Computed values

Within r2SCAN, K2YbNb6Cl18 (space group R-3) is found to have a net spin moment of 0.00 μB/atom.
Within r2SCAN+U, UCdRbBr6 (space group P-31c) is found to have a net spin moment of 0.33 μB/atom.
Ca2ZnSi2 (space group C2/m) was studied in r2SCAN, where its net spin moment equals 0.05 μB/atom.
ThCe2Cs3Te6 (space group C2/m) was studied in r2SCAN+rVV10, where its net spin moment equals 0.00 μB/atom.
Cs6Au2I2Cl (space group C2/m) was studied in r2SCAN+rVV10, where its net spin moment equals 0.09 μB/atom.
Ba5Ru2O11 (space group C2/c) was studied in r2SCAN, where its net spin moment equals 0.00 μB/atom.
Within r2SCAN, Cr5ZrP3 (space group P2_1/m) is found to have a net spin moment of 0.00 μB/atom.
Within r2SCAN+rVV10, RbCuAuBr6 (space group P1) is found to have a net spin moment of 0.11 μB/atom.
Within r2SCAN+U, VCrO4 (space group C2/m) is found to have a net spin moment of 0.50 μB/atom.
Within r2SCAN+U, ScCuF5 (space group C2/c) is found to have a net spin moment of 0.00 μB/atom.
Within r2SCAN, AlVTi2C (space group P4/mmm) is found to have a net spin moment of 0.00 μB/atom.
Within r2SCAN, EuIrIn4 (space group Pmma) is found to have a net spin moment of 0.00 μB/atom.
InZnBa3 (space group P2_1/c) was studied in r2SCAN, where its net spin moment equals 0.05 μB/atom.
Within r2SCAN, UCuO4 (space group P2_1/c) is found to have a net spin moment of 0.00 μB/atom.
CeAm4N5 (space group R-3m) was studied in r2SCAN, where its net spin moment equals 0.00 μB/atom.
Within r2SCAN+rVV10, Ag4BrCl6 (space group Cm) is found to have a net spin moment of 0.00 μB/atom.
AlTi (space group Pmma) was studied in r2SCAN, where its net spin moment equals 0.00 μB/atom.
IrRh4Fe (space group Pmmm) was studied in r2SCAN, where its net spin moment equals 0.00 μB/atom.
Ni8Sc3Sb (space group R3m) was studied in r2SCAN, where its net spin moment equals 0.00 μB/atom.
Within r2SCAN+U, EuCe3O4Cl4 (space group Pmm2) is found to have a net spin moment of 0.75 μB/atom.
Mn3OF5 (space group P-1) was studied in r2SCAN+U, where its net spin moment equals 0.44 μB/atom.
OsRuGd2P2O2 (space group P-4m2) was studied in r2SCAN, where its net spin moment equals 0.00 μB/atom.
Cu2K2CsCl7 (space group I4/mmm) was studied in r2SCAN+rVV10, where its net spin moment equals 0.00 μB/atom.
Within r2SCAN, Nb12Li11O36 (space group P1) is found to have a net spin moment of 0.02 μB/atom.